## Mo2BP (P63/mmc)
LDA results
density of states within about 0.2 eV of the Fermi level: 0.597 states/eV per atom

## AlNi2 (No. 140), 8 GPa
HSE results
density of states within about 0.2 eV of the Fermi level: 0.362 states/eV per atom

## NbRbSe3 (No. 36), using the RbNbS3 cell parameters
r2SCAN-L results
density of states within about 0.2 eV of the Fermi level: 0.238 states/eV per atom

## ordered BaGa0.5Al0.5 (No. 160)
GGA-PBEsol results
density of states within about 0.2 eV of the Fermi level: 0.708 states/eV per atom
mean Fermi velocity: 2.456 10⁵ m/s
shear modulus (Hill average): 9.45 GPa
Young's modulus (Hill average): 24.24 GPa
elastic constant C11: 55.98 GPa
elastic constant C12: 13.15 GPa

## AuAgNa2Se2 (No. 187), using the Na2AgAuTe2 cell parameters
v2-sregTM results
density of states within about 0.2 eV of the Fermi level: 0.049 states/eV per atom

## Ni2PdMoGe2 (No. 99), ε_[001] = -0.5%, uniaxial
TPSS results
density of states within about 0.2 eV of the Fermi level: 0.835 states/eV per atom

## GaCoCuSc (No. 216)
WC results
density of states within about 0.2 eV of the Fermi level: 0.743 states/eV per atom
mean Fermi velocity: 3.755 10⁵ m/s

## CuAg2W (No. 47)
optB88-vdW results
density of states within about 0.2 eV of the Fermi level: 0.629 states/eV per atom
mean Fermi velocity: 3.821 10⁵ m/s

## Al3Co2Ag (No. 123)
WC results
density of states within about 0.2 eV of the Fermi level: 0.513 states/eV per atom

## CdAuAgMgCa (No. 20)
r²SCAN results
density of states within about 0.2 eV of the Fermi level: 0.466 states/eV per atom

## FrAgF5 (C2/m), +2% biaxial strain in the (010) plane
HSE results
density of states within about 0.2 eV of the Fermi level: 0.060 states/eV per atom

## ZrSi2-type HfGe2, uniaxially strained by +2% along [001], zero transverse strain
r²SCAN results
density of states within about 0.2 eV of the Fermi level: 0.258 states/eV per atom
energy relative to the unstrained cell: 5.102 meV/atom
uniaxial stress, positive in tension: 4.488 GPa